Computed values

- gallium nitride (P6₃mc), ordered alloy with In on 1 of 4 Ga sites, wurtzite structure, neutral Ga3InN4 cell of symmetry P3m1, In fills whole (0001) planes, in shear on (10-10) along [-12-10], other stresses relaxed: r2SCAN meta-GGA (remark: on a coarse k-mesh that may miss the band edges) band gap (from the highest filled to the lowest empty level, so zero if the guest adds carriers, at r2SCAN's highest stress) 0.80 eV
- rhodium silicide (Pnma), free-standing 0.79 nm diameter [100] nanowire, 20 atoms per repeat, as Rh10Si10: PBEsol + non-self-consistent spin-orbit coupling on rescaled r2SCAN geometries (remark: partly reconstructed from the ideal cut) calculated band gap 0.14 eV
- gallium arsenide (F4̄3m), ordered alloy with Mn on 1 of 8 Ga sites, neutral Ga7MnAs8 cell of symmetry F-43m, in tension along [111], other stresses relaxed: r2SCAN meta-GGA (remark: on a k-mesh that may miss the band edges) calculated band gap (from the highest filled to the lowest empty level, so zero if the guest adds carriers, at 0% tensile strain) 0.00 eV, calculated band gap (from the highest filled to the lowest empty level, so zero if the guest adds carriers, at 1% tensile strain) 0.00 eV, calculated band gap (from the highest filled to the lowest empty level, so zero if the guest adds carriers, at 2.5% tensile strain) 0.00 eV, calculated band gap (from the highest filled to the lowest empty level, so zero if the guest adds carriers, at 5% tensile strain) 0.00 eV, calculated band gap (from the highest filled to the lowest empty level, so zero if the guest adds carriers, at 7.5% tensile strain) 0.00 eV, calculated band gap (from the highest filled to the lowest empty level, so zero if the guest adds carriers, at 10% tensile strain) 0.00 eV
- germanium (Fd3̄m), ordered alloy with Zn on 1 of 16 Ge sites, neutral Ge15Zn cell of symmetry F-43m, in tension along [111], other stresses relaxed: r2SCAN meta-GGA (remark: on a k-mesh that may miss the band edges) calculated band gap (from the highest filled to the lowest empty level, so zero if the guest adds carriers, at 0% tensile strain) 0.00 eV, calculated band gap (from the highest filled to the lowest empty level, so zero if the guest adds carriers, at 1% tensile strain) 0.00 eV, calculated band gap (from the highest filled to the lowest empty level, so zero if the guest adds carriers, at 2.5% tensile strain) 0.00 eV, calculated band gap (from the highest filled to the lowest empty level, so zero if the guest adds carriers, at 5% tensile strain) 0.00 eV, calculated band gap (from the highest filled to the lowest empty level, so zero if the guest adds carriers, at 7.5% tensile strain) 0.00 eV, calculated band gap (from the highest filled to the lowest empty level, so zero if the guest adds carriers, at 10% tensile strain) 0.00 eV
- barium titanate (P4mm), cleavage on the (100) plane, tetragonal perovskite structure, cut between atomic planes 1.99 Å apart, with Ti and O outermost on one side and Ba and O on the other: r2SCAN meta-GGA (remark: in r2SCAN the structure is unstable, or nearly so, even before it's strained; on a k-mesh that may miss the band edges) calculated band gap (at a rigid opening of 0.15 Å) 2.17 eV, calculated band gap (at a rigid opening of 0.3 Å) 2.08 eV, calculated band gap (at a rigid opening of 0.45 Å) 1.97 eV, calculated band gap (at a rigid opening of 0.6 Å) 1.88 eV, calculated band gap (at a rigid opening of 0.8 Å) 1.76 eV, calculated band gap (at a rigid opening of 1.05 Å) 1.66 eV
- GaSb (F-43m), under a constant hydrostatic pressure of 8 GPa, in tension along [111], other stresses relaxed, stress and strain counted from the hydrostatic state: HSE06 on r2SCAN geometries (remark: on a coarse k-mesh that may miss the band edges) band gap (at r2SCAN's highest stress) 0.00 eV
- alumina (R3̄c), cleavage on the (01-11) plane, corundum-type structure, a corrugated cut whose sides interlock by 0.44 Å, with O outermost on both sides: r2SCAN meta-GGA (remark: this cut was chosen for its relaxed work, and a flat one may break fewer bonds; on a k-mesh that may miss the band edges) calculated band gap (at a rigid opening of 1.4 Å) 3.03 eV, calculated band gap (at a rigid opening of 1.9 Å) 2.09 eV, calculated band gap (at a rigid opening of 2.6 Å) 1.39 eV, calculated band gap (at a rigid opening of 3.6 Å) 1.06 eV
- boron arsenide (F4̄3m), in shear on (110) along [1-10], other stresses relaxed: HSE06 on r2SCAN geometries (remark: on a coarse k-mesh that may miss the band edges) band gap (at r2SCAN's highest stress) 0.00 eV